Simulation summary

## vanadium nitride (P$\bar{6}$m2), Zn dissolved, chemical-potential range limited by precipitation of the pure elements or by vacancies forming spontaneously, without other compounds as competing phases
optB86b-vdW on r²SCAN geometries results
remark: the same calculation in r2SCAN missed its lab check; a structure wasn't relaxed in its final electronic state; this route is in doubt
equilibrium activation energy of diffusion by V vacancies, from its most stable site (V-rich): 6.84 eV
equilibrium activation energy of diffusion by N vacancies, from its most stable site (V-rich): 5.25 eV
equilibrium activation energy of diffusion by V vacancies, from its most stable site (N-rich): 4.11 eV
equilibrium activation energy of diffusion by N vacancies, from its most stable site (N-rich): 13.45 eV